compound	case	theory	remark	anharmonic wavenumber ν̃_anh (Morse approximation) [cm^-1]
hydroxylated α-cristobalite SiO$_{2}$(101) (single silanols, 4.9 OH/nm²)	band of the O-H stretch of hydrogen-bonded OH bonded to Si (the higher in wavenumber of 2 such; one mode per cell) at the reacting site after the step O-Ru(C5H5)(CO)2* + H2O → O-Ru(OH)(CO)2* + CpH (earlier: RuCpEt(CO)2 binds at O-H and loses Et as C2H6), 1.6 nm² supercell	r2SCAN+rVV10	such values missed their lab check in r2SCAN+rVV10; the product may have lower forms; rough for a hydrogen-bonded group	3419